compound	space group	system	functional	largest instantaneous d-electron local moment [μB]
ordered Zr0.5Ti0.5Co	P4/mmm, #123	P4/mmm ordered phase, 33% dissimilar pairs	PBEsol+DMFT	1.612